With SCAN+rVV10, we obtain for monoclinic ordered LiSn0.5Ge0.5S2 (Cm, #8) (remark: doubtful: it includes the strain energy of another functional's geometry) an E_form of -0.92 eV per atom.
Calculations on trigonal CMn2 (P-3m1, #164) with r2SCAN meta-GGA yield a longitudinal sound velocity v_l (polycrystalline) of 5.926 km/s, a transverse sound velocity v_t of the polycrystalline aggregate of 3.620 km/s and a Θ_D (elastic) of 545.1 K.